CoCuSi4 [No. 166] was studied in GGA-PBEsol, where its DOS near EF (about ±0.2 eV) equals 0.275 states/eV per atom.

Within GGA-PBEsol, TiGeSi [Fdd2] is found to have a DOS near EF (about ±0.2 eV) of 0.363 states/eV per atom.

Within TPSS, gallium replacing germanium (Ga_Ge) (site 1 of 2) in HfGe2SiO8 [No. 47] (1 in 6) (remark: doubtful: it includes the strain energy of another functional's geometry) is found to have a substitution energy of 0.84 eV.

Within GGA-PBEsol, the (11-20) facet of BAlN2 [No. 156] (5.7 Å film) is found to have a surface energy σ of 0.81 J/m2.